crystal; case; functional; remark; result
clean monoclinic HfO2(-111) surface; F atom (bonded to Xe, and to Hf of the surface) of intact adsorbed XeF2, θ = 0.76 nm⁻²; HSE06 ΔSCF on r2SCAN+rVV10 geometries; "not checked against measurements; at best metastable, as a reacted form is lower; less sure, as electrons probably drifted into a level that the hole pulls down"; core-level F 1s binding-energy shift (relative to F bonded to Xe in gaseous XeF2) -0.27 eV
H/Si(110) (1 ML, one H on each top Si); "F atom (in F2HN, which has no bond to the surface; bonded to N; one of 2 alike) of reacted NF3 (split into F2HN (with H from the slab, with no bond to the surface) and F (on Si)), θ = 0.80 nm⁻²"; r2SCAN ΔSCF on r2SCAN+rVV10 geometries; "not checked against measurements; other products may be lower; less sure, as electrons probably drifted into a level that the hole pulls down"; "core-level F 1s binding-energy shift (relative to F bonded to N in gaseous NF3) -2.55 eV; final-state (screening) part of the F 1s shift (relative to F bonded to N in gaseous NF3) -1.34 eV"